DFT results

HSE06 (relaxed in HSE06) run on N_O defect in a-In-Ga-Zn-O with a cation ratio of In:Ga:Zn = 4:1:1 (remark: a learned potential made the glass; not checked against measurements, and a related check on crystals missed) finished: standard deviation over sites of the transition level (0/-1) = 0.37 eV, standard deviation over sites of the transition level above valence band (0/-1) = 0.35 eV
HSE06 on r2SCAN+rVV10 geometries run on vacant O site at the 180° domain wall lying in the (010) plane of the polar o-phase (Pca2₁) of HfO2, reversal of the tetragonal pattern with no offset of the polar layers, giving a local Pbca motif, +2 charge state, defect at (0.25, 0.75, 0.25) referred to the nonpolar parent lattice, oxygen site with 3-fold coordination, wall coverage of one defect per 53 Å² (remark: not checked against measurements; uncorrected for its images' field, which can attract the wall) finished: binding energy to the wall (positive if they attract) = -0.002 eV, size of its energy difference between the two domains = 0.001 eV
transition-state theory on HSE06-D3(BJ)//r2SCAN+rVV10 run on hydroxylated monoclinic ZrO2 (-111) surface with a bridging OH density of 4.5 nm⁻², reaction C5H7O2* + H* → Hacac at a full inhibitor layer of acetylacetone (enol) (bound by Hacac + OH* → C5H7O2* + H2O; 3.0 per nm²), cell footprint 1.33 nm² (remark: r2SCAN+rVV10 missed its lab check on layers' densities and losses; a higher saddle may lie on the way; from a constrained structure, not a true saddle; with estimated vibrations) finished: Arrhenius activation energy of the forward reaction (250 °C) = 2.78 eV, log10 of the rate constant of the forward reaction in s⁻¹ (250 °C) = -13.3
hybrid DFT (HSE06) run on B-tantalum pentoxide (C2/c), interstitial Cr (remark: a lower state may be missing; a further charge may be stable; this method missed its lab check) finished: lowest stable charge = 0.00 e
DFT (r2SCAN) run on TaSi2 (P6222), Co migration by the vacancy mechanism, on Ta's site, paired with a vacancy of Ta finished: Bader charge of Co (in the lowest state) = -0.10 e, magnetic moment of Co (in the lowest state) = 0.72 μB, relaxation volume (in the lowest state) = -11.5 Å³, shortest Co-Si distance (in the lowest state) = 2.46 Å, shortest Co-Ta distance (in the lowest state) = 3.17 Å
PBE0-D3(BJ) run on gaseous Ir(acac)(CO)2, acac: acetylacetonato finished: dipole moment = 4.69 D, HOMO energy = -6.84 eV, computed HOMO-LUMO gap = 5.11 eV, zero-point energy = 345.7 kJ/mol, standard entropy at 298 K = 473 J/(mol K), harmonic wavenumber of the strongest infrared band = 2099 cm-1
PBEsol on HSE06 geometries run on 4H-SiC (P63mc), As on Si's site next to a vacancy of C, 4H polytype, charge +2, spin 1/2, on the hexagonal site of C and the hexagonal site of Si, about C3v symmetry, nucleus: As with 3 C at 1.95 Å, part of the defect and with the most spin finished: quadrupole coupling eQVzz/h of ⁷⁵As = -70.3 MHz, net spin on the atom (in its Voronoi cell) = 0.202 electrons
DFT (r2SCAN) run on a-InGaZnO4 obtained at a quenching rate of 270 K ps⁻¹, O atom (bonded to 2 In and 1 Ga at 1.84 to 2.19 Å), pristine, quenched model 3 (remark: such values missed their lab check; a learned potential made the glass) finished: quadrupole coupling C_Q of ¹⁷O = 4.14 MHz, field-gradient asymmetry η = 0.36
DD-PBE0 on HSE06 geometries run on aluminum nitride (AlN), C substituting for N, charge 0, spin 1/2, about Cs symmetry, nucleus: Al with 3 N at 1.87 to 1.89 Å and 1 C at 2.03 Å, 2.03 Å from the atom with the most spin finished: quadrupole coupling eQVzz/h of ²⁷Al = 8.92 MHz, net spin on the atom (in its Voronoi cell) = 0.080 electrons
DLPNO-CCSD(T)/CBS//B3LYP-D4 plus ωB97M-V/SMD solvation run on the aqueous cleavage of the Si-N bond of Si(NH2)(OH)2-NH2 (a cluster model of silicon nitride) by F⁻, 3 further explicit waters, etchant at 1 mol/L, associative path (remark: this method missed its lab check) finished: Gibbs energy of the fourth transition state relative to the separated reactants (Si-N breaks, 25 °C) = 30.0 kJ/mol, Gibbs energy of the product complex relative to the separated reactants (25 °C) = -14.6 kJ/mol
rev-vdW-DF2 run on NH2/NH-terminated β-Si3N4(0001) (6.0 NH2 nm⁻², 6.0 NH nm⁻²), band of the C-H stretch of CH3 bonded to N (mixed with the symmetric C-H stretch of CH3 bonded to N; the 3rd highest in wavenumber of 3 such; 2 modes per cell) at the reacting site after the step N-H* + HfCp(NMe2)3 → N-Hf(C5H5)(NMe2)2* + HNMe2, cell covering 1.5 square nanometres (remark: the product may have lower forms) finished: mean length of the stretching bonds = 1.112 Å
DFT (r2SCAN) run on amorphous multicomponent oxide with In, Ga and Zn cations in a mole ratio of 1:3:2, O atom (bonded to 1 In, 1 Ga and 1 Zn; 3.83 Å from the defect) at interstitial H (charge +1; as a hydroxyl; nearest metals Zn at 2.4 Å, Zn at 2.5 Å, Ga at 2.6 Å, Zn at 2.7 Å and In at 2.7 Å) (remark: not checked against measurements; a learned potential made the glass; without the cell's charged background, about 0.2 eV higher per unit of positive charge; with the core hole its sign may differ) finished: initial-state O 1s binding-energy shift (relative to its element's mean in the defect-free film) = -0.17 eV, initial-state O 1s binding-energy shift (relative to the same atom without the defect) = -0.03 eV
DFT-PBEsol run on Ca3Ni7B2 (calcium nickel boride) (R-3m), r2SCAN-optimized geometry finished: mean Fermi velocity = 3.54 ×10⁵ m/s
scalar-relativistic LDA run on single gas-phase pair of neutral Si and Zn atoms, lowest-energy state found, with respect to the isolated atoms (remark: not checked against measurements) finished: interaction energy (0.2 Å apart) = 8002.8 eV, interaction energy (0.25 Å apart) = 5024.9 eV, interaction energy (0.3 Å apart) = 3282.3 eV, interaction energy (0.35 Å apart) = 2215.6 eV, interaction energy (0.4 Å apart) = 1537.6 eV, interaction energy (0.45 Å apart) = 1101.2 eV
LAK on r2SCAN geometries run on P42/mnm SnO2 with [Zr_Sn] = 1.1×10²¹ cm⁻³ (4.17% of Sn sites), neutral dopants arranged periodically, fixed undoped r2SCAN cell, without spin-orbit interaction (remark: not checked against measurements) finished: number of free carriers per dopant in the host's bands = 0.00
PBE0-D3(BJ) run on gas-phase reaction Zn(NEt2)2 → Zn(NEt2) + NEt2 finished: Zn-N distance to the leaving ligand in the reactant = 1.801 Å, total Wiberg-Mayer bond order to the leaving ligand = 0.53, relaxed force constant of the bond that breaks = 347 N/m, Bader charge on the leaving ligand in the reactant = -0.53 e, electronic dissociation energy to unrelaxed fragments = 305 kJ/mol
r2SCAN ΔSCF on r2SCAN+rVV10 geometries run on α-cristobalite SiO2(101) surface with 4.9 OCH3 groups per nm², surface O atom (bonded to 2 Si; 2.7 Å below the surface's top heavy atom; one of 16 alike) (remark: its lab check passed, but had no case like this) finished: core-level O 1s binding energy (from the vacuum level, calibrated to one measured line) = 536.99 eV, core-level O 1s binding-energy shift (relative to the substrate's own line) = 0.14 eV, initial-state part of the O 1s shift (relative to the substrate's own line) = -0.01 eV, final-state (screening) part of the O 1s shift (relative to the substrate's own line) = 0.15 eV
DFT (r2SCAN) run on zinc-blende InP (F-43m), P on In's site next to Si on In's site, charge +1, Cs symmetry, local vibrational mode: the 10th highest of 10 found about its light atoms, in a phonon gap (remark: the defect has a further local mode, which wasn't calculated; further local modes may be missing) finished: share of the mode's kinetic energy (on the defect's P) = 0.24, share of the mode's kinetic energy (on a P 2.29 Å from the defect's P, the higher in share of 2 such) = 0.15, share of the mode's kinetic energy (on a nearby In) = 0.11, share of the mode's kinetic energy (on a P 2.29 Å from the defect's P, the lower in share of 2 such) = 0.04, share of the mode's kinetic energy (on a P 2.27 Å from the defect's P) = 0.03, angle of the motion from a ⟨111⟩ direction (for the defect's P) = 4 degrees
r2SCAN+rVV10 run on slab of Mo(110) with preadsorbed O (0.50 ML, 2×1 pattern, threefold hollow positions) and 14.3 F atoms subsequently adsorbed per nm², removal of one surface atom as MoOF4(g), simulation cell with a 1.12 nm² cross-section parallel to the surface (remark: not checked against measurements; a rebuilt layer, which a real surface needn't reach; an upper bound) finished: removal energy (at the easiest site found, with any ligands taken from the surface) = 3.78 eV
DFT (r2SCAN) run on interstitial C near the interface of SiO2 on the polar faces of 4H-SiC, 2.2 Å into the amorphous SiO2 from interface 2, the C face, (000-1), of 4H-SiC against SiO2, bonded to 2 O + 1 Si at charge +2, bonded to 1 O + 2 Si at charge -2, Fermi level at the VBM of 4H-SiC, against graphite (remark: one site in one model; not checked against measurements) finished: formation energy (charge +2) = 3.92 eV, formation energy (charge -1) = 7.00 eV, formation energy (charge -2) = 10.59 eV
ωB97M-V/SMD//B3LYP-D4 run on aqueous oxidation of the Si-H bond of Si(SiH3)(PH2)(OH)-H (a cluster model of silicon with phosphorus) by H2O2, stepwise oxidation mechanism, 3 additional explicit waters, etchant concentration 1 mol/L (remark: this method missed its lab check) finished: gas-phase electronic part of the Gibbs energy barrier at 25 °C = 29.1 kJ/mol, continuum solvation part of the Gibbs energy barrier at 25 °C = 37.8 kJ/mol, zero-point part of the Gibbs energy barrier at 25 °C = -0.7 kJ/mol, thermal enthalpy part of the Gibbs energy barrier at 25 °C = -2.7 kJ/mol, entropic (-TΔS) part of the Gibbs energy barrier at 25 °C = 57.1 kJ/mol
DD-r2SCAN run on alpha-alumina (R-3c), S substituting for O, net spin moment: 0 μB for charge +2, 1 μB for charge +1 (remark: one charge is never the lowest (negative U); a lower electronic state was found; such values missed their lab check) finished: vertical emission energy if radiative (electron capture at charge +2) = 3.68 eV, vertical photoionization energy (electron release from charge +1) = 10.09 eV, vertical emission energy if radiative (hole capture at charge +1) = 0.06 eV, vertical photoionization energy (hole release from charge +2) = 6.47 eV
harmonic transition-state theory on optB88-vdW//rev-vdW-DF2 run on the reaction Mo(NH)(CO)* → Mo(NH)* + CO* on Mo/N-terminated β-Mo2N(001) (remark: the same calculation in rev-vdW-DF2 missed its lab check on barriers; an earlier saddle may be higher) finished: log10 of the forward rate constant in s⁻¹ (200 °C) = 6.6, log10 of the forward rate constant in s⁻¹ (300 °C) = 7.7, log10 of the forward rate constant in s⁻¹ (400 °C) = 8.5
harmonic transition-state theory on optB88-vdW//rev-vdW-DF2 run on loss of one F atom from adsorbed CF3C(O)CC(CF)O to the Cu(111) surface, leaving CF2C(O)CC(CF)O* and F* (remark: the same calculation in rev-vdW-DF2 missed its lab check on barriers) finished: log10 of the forward rate constant in s⁻¹ (200 °C) = 5.4, log10 of the forward rate constant in s⁻¹ (300 °C) = 6.7, log10 of the forward rate constant in s⁻¹ (400 °C) = 7.7, log10 of the backward rate constant in s⁻¹ (300 °C, per site at unit coverages) = 10.5
r2SCAN molecular dynamics run on SiGe (F-43m), primary Si recoil, 4-fold coordinated by Ge, 144 atoms in the cell, 0 K, knock-on direction ≈3° from [110] and 38° from an outward bond vector, Si atom 3.9 Å ahead and 0.2 Å off that line finished: farthest excursion of the struck atom (after a recoil of 18.8 eV) = 5.53 Å, farthest excursion of the struck atom (after a recoil of 20.6 eV) = 7.39 Å
B2GP-PLYP-D3(BJ)//ωB97X-D3(BJ) run on the gas-phase dissociative ionization e⁻ + GaMe3(PMe3) → GaMe3⁺ + PMe3 + 2 e⁻ (remark: not checked against measurements) finished: thermochemical threshold energy at 0 K = 9.35 eV
TASK run on O vacancy in the vicinity of the a-InGaZn4O7/a-Al2O3 interface, 0.1 Å from interface 1 on the amorphous Al2O3 side (remark: one site in one model; shallow levels aren't counted; a nearby site is lower; a lower state of another sort isn't counted; a lower structure may be missing) finished: stable charge with the Fermi level at the VBM of amorphous InGaZn4O7 = 2 e, stable charge with the Fermi level at the CBM of amorphous InGaZn4O7 = 0.00 e
r2SCAN+rVV10//rev-vdW-DF2 run on cyclo[CH(SiCl2)CHCHCHCH] adsorbed on Sc/Si-terminated ScSi(010) (axes c < a < b) (remark: the same calculation in rev-vdW-DF2 missed its lab check; the program warned about an electronic state) finished: formation energy (against HCl(g), SiH4(g), CH4(g) and H2(g)) = 2.46 eV
DFT (r2SCAN) run on amorphous Ga-Zn oxide (Ga:Zn = 5:1), Ga atom (with a share of the trapped electrons; neighbours O at 1.84, 1.87 and 1.87 Å; nearest metal Ga at 2.44 Å; 1.49 Å from the defect) at an O vacancy (charge 0; the missing O was bonded to 3 Ga; nearest metals Ga at 1.5 Å, Ga at 1.6 Å, Ga at 2.2 Å, Ga at 3.4 Å and Ga at 3.7 Å) (remark: not checked against measurements; a learned potential made the glass; with the core hole its sign may differ) finished: initial-state Ga 1s binding-energy shift (relative to its element's mean in the defect-free film) = -0.10 eV, initial-state Ga 1s binding-energy shift (relative to the same atom without the defect) = -0.28 eV
ωB97X-D3(BJ) run on gaseous ClO2F⁻, doublet, much stretched, anion of: fluorodioxochlorine finished: zero-point energy = 0.186 eV
rev-vdW-DF2 run on Ni(CO) on the Ni/Si-terminated NiSi(010) surface (b < a < c setting) finished: net Bader charge on the adsorbate = -0.31 e, work function change on adsorption (one adsorbate per 1.16 nm²) = 0.09 eV, highest harmonic wavenumber of the adsorbate = 2026 cm-1
r2SCAN ΔSCF run on gallium nitride (GaN), complex formed by interstitial N and Ge substituting for Ga, charge 0, atom: Ge with 4 N at 1.76 to 1.90 Å, part of the defect (remark: such values missed their lab check) finished: core-level Ge 2p binding-energy shift (relative to Ge on Ga's site at charge +1) = -1.02 eV, initial-state part of the Ge 2p shift (relative to Ge on Ga's site at charge +1) = -0.95 eV, final-state (screening) part of the Ge 2p shift (relative to Ge on Ga's site at charge +1) = -0.07 eV